Calculated properties

| Compound | Symmetry | Case | Theory | Remark | Surface energy γ [J/m²] |
|---|---|---|---|---|---|
| BaMg9Ag2(110) | I4_1/amd, tetragonal | - | DFT-r2SCAN | - | 0.82 |
| Ra4SrZr5O15(01-15) | R-3m, rhombohedral | - | DFT-r2SCAN | - | 1.12 |
| Zr4ZnGa3(110) | Pmm2, orthorhombic | - | DFT-r2SCAN | - | 1.74 |
| Sc2Au2Sn(201) | P4/mbm, tetragonal | - | DFT-r2SCAN | - | 1.11 |
| AgSbTe | C2/m | (201) surface | r²SCAN+rVV10 | - | 0.40 |
| La2S3(101) | Pnma, orthorhombic | - | DFT-r2SCAN | - | 0.70 |
| L10 PtZn(001) | P4/mmm, tetragonal | - | r²SCAN+rVV10 | - | 2.12 |
| GaAlSb2 | P-4m2 | (001) surface | r²SCAN+rVV10 | - | 0.84 |
| Er2SbSe | Pmmn | (010) surface | DFT-r2SCAN | - | 0.53 |
| Ba8ZrTi7O24(114) | I4mm, tetragonal | - | r²SCAN+rVV10 | - | 1.48 |
| CoGa3(NO2)4(NO3)16(11-1) | C2, monoclinic | treated as non-magnetic | r²SCAN+rVV10 | may be polar | 0.27 |
| SrRh4Bi12(310) | Im-3, cubic | - | r²SCAN+rVV10 | - | 0.86 |